{"compound": "amorphous ternary oxide containing indium and zinc in a mole ratio of 2 to 1", "system": "In atom (bonded to 6 O; 2.87 Å from the defect) at interstitial H (charge -1; as a hydroxyl; nearest metals Zn at 2.4 Å, Zn at 2.7 Å, Zn at 2.7 Å, In at 2.8 Å and In at 2.9 Å)", "method": "HSE06 on r2SCAN geometries", "remark": "such values missed their lab check, which had only other elements; a learned potential made the glass; it may ionize in a larger cell; metals trap two of the electrons, and in HSE06 such forms are almost never as stable as charge +1; includes a lasting rearrangement of the glass", "¹¹⁵In NMR quadrupolar coupling parameter C_Q [MHz]": 104}